Calculated properties

Crystal & System & Theory & Remark & Segregation energy at the preferred site with respect to the substitutional position in bulk Mo (negative = exothermic) [eV] \\
\hline
Al at the Σ3 (111)[1$\bar{1}$0] symmetric tilt grain boundary of bcc Mo & one solute atom per 0.69 nm² & RPBE & the same calculation in r2SCAN missed its lab check & -0.19 \\